| compound | symmetry | case | functional | remark | result |
|---|---|---|---|---|---|
| excess Rh atom in non-crystalline Y2Si2O7 | - | in the +2 charge state, mean over the most stable site of each cell | r²SCAN | a learned potential made the glass | net atomic charge of Rh from Bader analysis 1.01 e; net spin magnetization 1 Bohr magnetons |
| NbSi2 | P6222 | Rh incorporated on the Nb sublattice | r²SCAN | - | q_Bader(Rh) -0.67 e; atomic magnetic moment of rhodium 0 Bohr magnetons; V_rel -4.7 Å^3; shortest Rh-Si interatomic distance 2.59 angstrom; shortest Rh-Nb interatomic distance 3.25 angstrom |
| single Rh impurity atom in a bond-switched amorphous SiO2 network at ordinary density | - | +1 charge state, average over supercells | r²SCAN | the glass is a bond-switching model | atoms-in-molecules charge of Rh at the migration TS 0.78 e; total magnetization at the diffusion saddle point 2 Bohr magnetons; nearest-neighbor distance of Rh at the transition state of migration 2.27 angstrom; strain energy of the amorphous host at the migration saddle point 0.39 eV |
| Cu | Fm-3m | vacancy-assisted Rh migration, on the Cu sublattice, in a pair with one Cu vacancy | r²SCAN | - | Bader charge of Rh in the lowest-energy configuration -0.42 e; local magnetic moment on Rh in the most stable configuration 0 Bohr magnetons; defect relaxation volume in the ground state -0.5 Å^3; shortest Rh-Cu distance in the lowest-energy state 2.55 angstrom |